HfZrNbSe₆ (P3m1, No. 156) / PET-OMat-S (machine-learned potential) (remark: doubtful: it relaxed to a cell whose proportions differ from the given one's by over 8%) / shear modulus (Hill average): 15.08 GPa / Young's modulus (Hill average): 42.68 GPa / elastic constant C11: 106.5 GPa / elastic constant C12: 69.67 GPa / elastic constant C13: 76.91 GPa / elastic constant C33: 94.44 GPa
ordered V₃Sn₀.₅Ge₀.₅ (Pm3̄, No. 200) / SevenNet-0 (machine-learned potential) / shear modulus (Hill average): 48.43 GPa / Young's modulus (Hill average): 132.2 GPa / elastic constant C11: 220.3 GPa / elastic constant C12: 134.2 GPa / elastic constant C44: 52.37 GPa / Poisson's ratio (Hill average): 0.365
In4AsSb3 (I-42m) / PET-OMat-S (machine-learned potential) / shear modulus (Hill average): 18.81 GPa / Young's modulus (Hill average): 48.40 GPa / elastic constant C11: 53.76 GPa / elastic constant C12: 30.20 GPa / elastic constant C13: 29.96 GPa / elastic constant C33: 52.36 GPa
HgPb3Se2Te2 (Cmmm) / MACE-MPA-0 (machine-learned potential) / shear modulus (Hill average): 10.14 GPa / Young's modulus (Hill average): 27.89 GPa / Poisson's ratio (Hill average): 0.376 / longitudinal speed of sound in a polycrystal: 2.509 km/s / transverse speed of sound in a polycrystal: 1.120 km/s / elastic Debye temperature: 118.8 K
Fe₆InSi (R3̄m, No. 166) / SevenNet-l3i5 (machine-learned potential) / shear modulus (Hill average): 31.72 GPa / Young's modulus (Hill average): 89.26 GPa / elastic constant C11: 264.0 GPa / elastic constant C12: 124.8 GPa / elastic constant C13: 102.5 GPa / elastic constant C33: 255.4 GPa
CaMgAg2Au3 (C2) / r²SCAN / shear modulus (Hill average): 25.24 GPa / Young's modulus (Hill average): 69.16 GPa / Poisson's ratio (Hill average): 0.370 / longitudinal speed of sound in a polycrystal: 3.400 km/s / transverse speed of sound in a polycrystal: 1.544 km/s / elastic Debye temperature: 192.5 K
Ba₂BiAsO₆ (R3̄, No. 148), lattice parameters set to Ba₂BiSbO₆ values / MACE-MPA-0 (machine-learned potential) / shear modulus (Hill average): 41.93 GPa / Young's modulus (Hill average): 106.8 GPa / elastic constant C11: 131.5 GPa / elastic constant C12: 50.84 GPa / elastic constant C13: 50.26 GPa / elastic constant C33: 141.8 GPa
KInF₃ (R3, No. 146) / PET-MAD-S 1.6+D3(BJ) (machine-learned potential) / shear modulus (Hill average): 8.85 GPa / Young's modulus (Hill average): 24.24 GPa / elastic constant C11: 59.50 GPa / elastic constant C12: 39.03 GPa / elastic constant C13: 26.05 GPa / elastic constant C33: 25.80 GPa
ordered KAl₀.₅Ga₀.₅Se₂ (P1, No. 1) / PET-OMAD-S (machine-learned potential) / shear modulus (Hill average): 8.82 GPa / Young's modulus (Hill average): 22.42 GPa / highest zone-centre vibration of the computed cell: 406.1 cm⁻¹ / energy relative to the C2 order with 100% unlike pairs: -0.124 meV/atom / Poisson's ratio (Hill average): 0.272 / longitudinal speed of sound in a polycrystal: 2.834 km/s
MnCo₂Ga₃ (P4/mmm, No. 123) / MACE-MPA-0 (machine-learned potential) / shear modulus (Hill average): 59.79 GPa / Young's modulus (Hill average): 155.3 GPa / elastic constant C11: 202.7 GPa / elastic constant C12: 93.15 GPa / elastic constant C13: 110.4 GPa / elastic constant C33: 138.7 GPa
Cr8Pt (I4/mmm) / SevenNet-l3i5 (machine-learned potential) / shear modulus (Hill average): 60.12 GPa / Young's modulus (Hill average): 166.8 GPa / elastic constant C11: 290.1 GPa / elastic constant C12: 218.0 GPa / elastic constant C13: 220.6 GPa / elastic constant C33: 317.1 GPa
Ga₃Al₄P₆Sb (R3m, No. 160) / PET-MAD-S 1.6 (machine-learned potential) / shear modulus (Hill average): 43.51 GPa / Young's modulus (Hill average): 109.3 GPa / elastic constant C11: 138.3 GPa / elastic constant C12: 45.41 GPa / elastic constant C13: 37.99 GPa / elastic constant C33: 154.2 GPa
Ta₄Mo (R3̄m, No. 166) / EAM (force field) / shear modulus (Hill average): 77.66 GPa / Young's modulus (Hill average): 206.6 GPa / elastic constant C11: 314.7 GPa / elastic constant C12: 153.7 GPa / elastic constant C13: 140.0 GPa / elastic constant C33: 330.7 GPa
In₆AlP₇ (R3m, No. 160) / PET-OMAD-S (machine-learned potential) / shear modulus (Hill average): 31.78 GPa / Young's modulus (Hill average): 82.22 GPa / elastic constant C11: 115.3 GPa / elastic constant C12: 44.96 GPa / elastic constant C13: 37.92 GPa / elastic constant C33: 125.8 GPa
CaAgAs (P6̄2m, No. 189) / SevenNet-l3i5 (machine-learned potential) / shear modulus (Hill average): 27.23 GPa / Young's modulus (Hill average): 71.17 GPa / energy relative to the P63mc structure: -22.81 meV/atom / Poisson's ratio (Hill average): 0.307 / longitudinal speed of sound in a polycrystal: 4.169 km/s / transverse speed of sound in a polycrystal: 2.200 km/s
LaLuAl₂O₆ (P4/mmm, No. 123) / SevenNet-0 (machine-learned potential) / shear modulus (Hill average): 108.8 GPa / Young's modulus (Hill average): 275.8 GPa / elastic constant C11: 333.2 GPa / elastic constant C12: 135.7 GPa / elastic constant C13: 124.3 GPa / elastic constant C33: 347.5 GPa